First-principles data

Within r2SCAN+rVV10, AlKSbH (P3m1) is found to have a density of 3.19 g/cm3, a decomposition energy ΔEd (compound minus competing phases) of -61 meV/atom and an E_coh per atom of 2.91 eV per atom.
Li2OHI (Pnma) was studied in r²SCAN, where its net magnetic moment μ equals 0.00 Bohr magnetons per atom.
Within PBE-D3(BJ), pure-SiO2 MFS zeolite at T = 375 K and P = 8 bar is found to have a relative energy (quartz form = 0) of 10.4 kJ/mol per T.
Within HSE, Th3LaN5 (P3m1) is found to have a calculated min. direct gap of 1.98 eV.
a (211)-oriented Rh2BeO4 surface (Fd-3m) was studied in r²SCAN, where its E_vac − E_VBM equals 5.79 eV.
Li4B3N3Te2 (P321) was studied in HSE06+D3, where its calculated min. direct gap equals 3.49 eV, its density equals 3.31 g/cm3 and its decomposition energy ΔEd (compound minus competing phases) equals 78 meV/atom.
Within RPBE, the (103) surface of ErNi2Si2 (I4/mmm) is found to have a H adsorption energy (RPBE) of -0.26 eV, a N adsorption energy (RPBE) of -0.76 eV and a RPBE adsorption energy of H relative to that of N of 0.50 eV.
a (211)-oriented OsZr surface (Pm-3m) was studied in GGA-PBE, where its WF equals 3.50 eV.